## antiperovskite Li<sub>3</sub>SeH, ε<sub>biax</sub> = +1% in the (111) plane, all other strains zero
GGA-PBEsol results
strain-induced change in total energy: 0.558 meV/atom
⟨σ<sub>∥</sub>⟩ (tension positive): 1.073 GPa

## monoclinic WMoSSe<sub>3</sub> (space group #6), -1.6% [010] uniaxial strain
mBJ results
remark: doubtful
electron band mass: 0.66 m_0